First-principles data

## m-HfO2, interstitial hydrogen atom next to an interstitial nitrogen atom, charge +1, spin 1/2, about C1 symmetry, nucleus: O with 4 Hf at 2.15 to 2.27 Å, 2.58 Å from the atom with the most spin
DD-PBE0 on HSE06 geometries results
remark: this charge is never the stable one
isotropic part of the ¹⁷O hyperfine tensor: -16.1 MHz
b(¹⁷O) in A∥ = a + 2b: -6.53 MHz
e²qQ/h for ¹⁷O: -0.73 MHz
net unpaired spin inside the atomic Voronoi polyhedron: 0.037 electrons

## low quartz (SiO2), magnesium at the silicon position next to nitrogen at the oxygen position, charge +2, spin 1/2, about C1 symmetry, nucleus: O with 1 N at 1.31 Å and 1 Si at 1.69 Å, 1.31 Å from the atom with the most spin
DD-PBE0 on HSE06 geometries results
isotropic part of the ¹⁷O hyperfine tensor: -48.3 MHz
b(¹⁷O) in A∥ = a + 2b: -23.1 MHz
e²qQ/h for ¹⁷O: -12.2 MHz
net unpaired spin inside the atomic Voronoi polyhedron: 0.117 electrons